Rb4PbP2S8 [Ibam] / r2SCAN+rVV10 / mean atoms-in-molecules (AIM) charge on Rb 0.83 e / mean atoms-in-molecules (AIM) charge on Pb 1.17 e / mean atoms-in-molecules (AIM) charge on P 1.61 e / mean atoms-in-molecules (AIM) charge on S -0.96 e
Cs2RbCoCl6 [Fm-3m] / r2SCAN+U+rVV10 / mean atoms-in-molecules (AIM) charge on Cs 0.88 e / mean atoms-in-molecules (AIM) charge on Rb 0.85 e / mean atoms-in-molecules (AIM) charge on Co 1.23 e / mean atoms-in-molecules (AIM) charge on Cl -0.64 e
CsLiSnCl4 [P21/m] / r2SCAN+rVV10 / mean atoms-in-molecules (AIM) charge on Cs 0.88 e / mean atoms-in-molecules (AIM) charge on Li 0.89 e / mean atoms-in-molecules (AIM) charge on Sn 1.30 e / mean atoms-in-molecules (AIM) charge on Cl -0.77 e
YAgSnS4 [Imma] / r2SCAN / mean atoms-in-molecules (AIM) charge on Ag 0.49 e / mean atoms-in-molecules (AIM) charge on Y 2.05 e / mean atoms-in-molecules (AIM) charge on Sn 1.68 e / mean atoms-in-molecules (AIM) charge on S -1.06 e
Au10Zn2Bi [Fmmm] / r2SCAN / mean atoms-in-molecules (AIM) charge on Au -0.20 e / mean atoms-in-molecules (AIM) charge on Zn 0.64 e / mean atoms-in-molecules (AIM) charge on Bi 0.74 e
Y2Ru2Si [C2/c] / r2SCAN / mean atoms-in-molecules (AIM) charge on Y 1.60 e / mean atoms-in-molecules (AIM) charge on Ru -1.55 e / mean atoms-in-molecules (AIM) charge on Si -0.10 e
SrCaMg2In4 [R-3m] / r2SCAN / mean atoms-in-molecules (AIM) charge on Sr 1.37 e / mean atoms-in-molecules (AIM) charge on Ca 1.32 e / mean atoms-in-molecules (AIM) charge on Mg 1.41 e / mean atoms-in-molecules (AIM) charge on In -1.38 e
SrLa2Mg3 [P4/mmm] / r2SCAN / mean atoms-in-molecules (AIM) charge on Sr 1.14 e / mean atoms-in-molecules (AIM) charge on La 0.65 e / mean atoms-in-molecules (AIM) charge on Mg -0.81 e